{"formula": "HgPdYGe₂", "sg": "I-4m2", "xc": "r2SCAN meta-GGA", "density of electronic states g(E) within roughly 0.2 eV on either side of the Fermi level [states/eV per atom]": 0.225}
{"formula": "Ti₂LaCaO₆", "sg": "R32", "xc": "HSE12s+SOC", "density of electronic states g(E) within roughly 0.2 eV on either side of the Fermi level [states/eV per atom]": 0.244}
{"formula": "SrLa", "sg": "P-6m2", "xc": "DFT-LDA", "density of electronic states g(E) within roughly 0.2 eV on either side of the Fermi level [states/eV per atom]": 1.675, "⟨v_F⟩ [10⁵ m/s]": 2.334}
{"formula": "ordered CdS₀.₂₅Te₀.₇₅", "sg": "C2/m", "xc": "GGA-PBEsol", "density of electronic states g(E) within roughly 0.2 eV on either side of the Fermi level [states/eV per atom]": 0.350}
{"formula": "1T-niobium diselenide", "case": "+1.5% uniaxial strain along [1-100]", "xc": "GFN1-xTB (tight binding)", "density of electronic states g(E) within roughly 0.2 eV on either side of the Fermi level [states/eV per atom]": 1.228, "⟨v_F⟩ [10⁵ m/s]": 1.991}
{"formula": "NbFeNiSi2", "sg": "I-4m2", "xc": "GGA-PBEsol", "density of electronic states g(E) within roughly 0.2 eV on either side of the Fermi level [states/eV per atom]": 0.584, "modulus of rigidity (Hill average) [GPa]": 102.9, "Young's modulus (Voigt–Reuss–Hill average) [GPa]": 266.4, "C11 [GPa]": 325.2, "C12 [GPa]": 162.8, "C13 [GPa]": 151.8}
{"formula": "Hf4CuC2S", "sg": "P-6m2", "xc": "r2SCAN meta-GGA", "density of electronic states g(E) within roughly 0.2 eV on either side of the Fermi level [states/eV per atom]": 0.607}
{"formula": "ZnPd₂Ti", "sg": "P4/mmm", "xc": "optB86b-vdW", "density of electronic states g(E) within roughly 0.2 eV on either side of the Fermi level [states/eV per atom]": 0.948, "⟨v_F⟩ [10⁵ m/s]": 2.662}
{"formula": "CuLaSr", "sg": "Cmcm", "xc": "r2SCAN meta-GGA", "density of electronic states g(E) within roughly 0.2 eV on either side of the Fermi level [states/eV per atom]": 1.042}
{"formula": "Hf5ZrGa2N2", "sg": "Amm2", "xc": "GGA-PBEsol", "density of electronic states g(E) within roughly 0.2 eV on either side of the Fermi level [states/eV per atom]": 0.499, "modulus of rigidity (Hill average) [GPa]": 102.5, "Young's modulus (Voigt–Reuss–Hill average) [GPa]": 255.4, "Poisson's ratio (Voigt–Reuss–Hill average)": 0.246, "polycrystalline P-wave velocity [km/s]": 5.068, "transverse sound velocity v_t of the polycrystalline aggregate [km/s]": 2.942}
{"formula": "NiBa₂SbO₆", "sg": "Fm-3m", "xc": "GGA-PBEsol", "density of electronic states g(E) within roughly 0.2 eV on either side of the Fermi level [states/eV per atom]": 0.215}
{"formula": "Hf₂CB", "sg": "I4₁/amd", "xc": "DFT-LDA", "density of electronic states g(E) within roughly 0.2 eV on either side of the Fermi level [states/eV per atom]": 0.315}
{"formula": "GaNi₂Cu₂Zr", "sg": "Imm2", "case": "+1% biaxial strain in the (001) plane, other dimensions held", "xc": "r2SCAN meta-GGA", "density of electronic states g(E) within roughly 0.2 eV on either side of the Fermi level [states/eV per atom]": 0.703, "strain energy per atom [meV atom⁻¹]": 2.934, "mean in-plane stress σ_∥ (positive = tensile) [GPa]": 3.444}
{"formula": "IrCa₂Si", "sg": "Amm2", "xc": "OFR2", "density of electronic states g(E) within roughly 0.2 eV on either side of the Fermi level [states/eV per atom]": 0.504, "⟨v_F⟩ [10⁵ m/s]": 3.959}
{"formula": "ditantalum silicide (Ta₂Si)", "sg": "I4/mcm", "case": "+3% biaxial strain in the (001) plane", "xc": "HSE06 hybrid DFT", "density of electronic states g(E) within roughly 0.2 eV on either side of the Fermi level [states/eV per atom]": 0.360, "strain energy per atom [meV atom⁻¹]": 35.46, "mean in-plane stress σ_∥ (positive = tensile) [GPa]": 12.02}
{"formula": "Ni₃IrTi₂", "sg": "R-3m", "xc": "HSE06 hybrid DFT", "density of electronic states g(E) within roughly 0.2 eV on either side of the Fermi level [states/eV per atom]": 0.688}